{"formula": "MoAg", "sg": "No. 65", "case": "-2% (100) biaxial strain", "xc": "DFT (PBE)", "mass per unit volume [g/cm³]": 10.35, "mean distance to the closest neighbouring atom [Å]": 2.671, "minimum first-shell coordination distance d_min of Ag [Å]": 2.671}
{"formula": "BaFe2TiO6", "sg": "No. 146", "case": "+2% uniaxial deformation along [0001]", "xc": "r2SCAN meta-GGA", "a-axis length [Å]": 5.319, "cell parameter along the c axis [Å]": 14.58, "mass per unit volume [g/cm³]": 5.476, "mean distance to the closest neighbouring atom [Å]": 2.014, "minimum first-shell coordination distance d_min of O [Å]": 1.922, "maximum distance from O to its first-shell neighbors [Å]": 2.199}